Within r2SCAN meta-GGA, the AgAsS (100) surface (space group No. 62) is found to have an adsorption energy of intact NH<sub>3</sub> (r²SCAN) of -0.63 eV.

Within r2SCAN meta-GGA, the ordered CoGa<sub>0.5</sub>Al<sub>0.5</sub> (110) surface (space group No. 123) is found to have an adsorption energy of intact NH<sub>3</sub> (r²SCAN) of -0.68 eV.